| formula | space group | system | method | E(ε) − E(0) [meV atom⁻¹] | mean biaxial stress (tension positive) [GPa] |
|---|---|---|---|---|---|
| Y3ScCu4 intermetallic | Im-3m | -1% (111) biaxial strain | SevenNet-0 (machine-learned potential) | 1.298 | -1.035 |